With LAK ΔSCF on r²SCAN geometries, we obtain for an In atom (neighbours O at 2.07, 2.10, 2.11, 2.11 and 2.26 Å; nearest metal Ga at 2.91 Å; 2.33 Å from the defect) at an O vacancy (charge +2; the missing O was bonded to 4 In; nearest metals In at 2.3 Å, In at 2.5 Å, In at 2.6 Å, In at 2.9 Å and In at 3.2 Å) in amorphous phase of In-Ga-Zn-O with 3:2:1 cation stoichiometry (remark: not checked against measurements; a learned potential made the glass; without the cell's charged background, about 0.2 eV higher per unit of positive charge) a core-level In 3d binding-energy shift (relative to its element's mean in the defect-free film) of 0.49 eV.

Calculations on the short-circuited W(110)/Pca2_1-Hf0.5Zr0.5O2(001)/W(110) heterostructure (8 cation planes thick, ordered alloy, bcc W strained to fit the film, abrupt single-domain model, polarization counted from cubic fluorite, with Ti in place of all the outermost cations at its top interface, polarized toward the top interface) with LDA on r²SCAN+rVV10 geometries (remark: not checked against measurements) yield an out-of-plane electric field in the film (negative if it opposes the polarization) of 3.1 MV/cm.

Calculations on the cleavage of the Si–O bond in SiH(CH3)2-OSiH3 (a model cluster for a silylated oxide or low-k dielectric) by aqueous HF2⁻ (1 M etchant, 3 more waters treated explicitly, associative channel) with ωB97M-V/C-PCM//B3LYP-D4 (remark: this method missed its lab check; the change with temperature is unreliable) yield a log10 of the Eyring rate per bond in s⁻¹ (80 °C, 1 mol/L of etchant) of -0.9.

With rev-vdW-DF2, we obtain for the reaction Al(N(CH3)2)(iPr-amd)* → Al(N(CH3)2)* + iPr-amd* on Al-terminated Ni2Al3(10-11) (iPr-amd: N,N'-diisopropylacetamidinate) (remark: this method puts whole depositions too far uphill) a reaction energy (each species adsorbed separately) of -0.20 eV.

Calculations on a C atom (in C10H14CuO4; bonded to O and 2 C; one of 4 alike) of the adsorbed product of the step Cu(acac)2 → Cu(acac)* + acac* on adsorbate-free Cu (111) facet (θ = 1.14 nm⁻²) with PBEsol ΔSCF on r²SCAN+rVV10 geometries (remark: its lab check passed, but had no case like this; the product may have lower forms) yield a core-level C 1s binding energy (from the Fermi level, calibrated to one measured line) of 285.86 eV.

With r²SCAN with a full core hole, we obtain for an O atom (neighbours Ga at 1.89 Å (which has 4 O), Ga at 1.90 Å (4 O), Ga at 2.02 Å (4 O); 1.98 Å from the defect) at an O vacancy (charge 0; the missing O was bonded to 3 Ga; nearest metals Ga at 1.5 Å, Ga at 1.7 Å, Ga at 1.9 Å, Ga at 3.6 Å and Ga at 3.6 Å) in a-InGaO (In:Ga = 1:5) (remark: such values missed their lab check; a learned potential made the glass) a shift of the onset of the O K-edge absorption (relative to the same atom without the defect) of -0.12 eV and a shift of the centroid of the O K-edge absorption (relative to the same atom without the defect) of 0.23 eV.

With DFT-PBEsol, we obtain for a 5-atom Zn cluster on α-cristobalite SiO2(101) with 4.9 single silanols per nm² (unreacted with the surface) (remark: the same calculation in r2SCAN+rVV10 missed its lab check; a larger cell may hold a lower, longer shape; the flat form isn't level) an energy of the heaped or upright form less the flat-lying form of -0.67 eV.

Calculations on Ga-Y codoped zincblende AlN with 12.5% and 12.5% of the cations replaced, respectively (zero stress, one Al36Ga6Y6N48 special quasirandom structure (SQS)) with DFT-r2SCAN (remark: not checked against measurements) yield a lattice constant a of 4.495 Å.

With PBEsol on HSE06 geometries, we obtain for a Ge-on-La substitution complexed with a F-on-O substitution in A-type La2O3 (charge -1, spin 1/2, on the O site with 4 La at a mean 2.39 Å, about C1 symmetry, nucleus: Ge with 2 O at 1.93 to 1.99 Å and 1 La at 3.24 Å, part of the defect and with the most spin) (remark: this charge is never the stable one; the sign means little, as η is near 1) a quadrupole coupling eQVzz/h of ⁷³Ge of 37.3 MHz.

Calculations on an In-on-C substitution in Si2CN4 [Aea2] with DFT-r2SCAN yield a Bader charge of the In atom (defect charge +2) of 1.77 e, a Bader charge of the In atom (defect charge +1) of 1.55 e, a Bader charge of the In atom (defect charge -1) of 1.46 e, a Bader charge of the In atom (defect charge -2) of 0.99 e and a Bader charge of the In atom (defect charge -3) of 1.31 e.

With rev-vdW-DF2, we obtain for the band of the bend of CH bonded to two C and Hf (the 2nd highest in wavenumber of 6 such; one mode per cell) at the reacting site after the step HfCp(NMe2)3 → Hf(C5H5)(NMe2)2* + NMe2* on unpassivated Si(100) reconstructed into asymmetric dimers with p(2×2) periodicity (1.2 nm² per periodic cell) (remark: not checked against measurements; the product may have lower forms) an infrared intensity (per cell, field normal to the surface) of 0.0 km/mol.

With DFT-r2SCAN, we obtain for an In atom (bonded to 5 O; 3.79 Å from the defect) at an O vacancy holding one H (charge +1; as H on metal; the missing O was bonded to 1 In and 2 Ga; nearest metals Ga at 1.9 Å, Ga at 1.9 Å, In at 2.4 Å, In at 3.4 Å and Ga at 3.5 Å) in a-InGaO (In:Ga = 1:1) (remark: such values missed their lab check, which had only other elements; a learned potential made the glass) a quadrupole coupling C_Q of ¹¹⁵In of 103 MHz and a field-gradient asymmetry η of 0.54.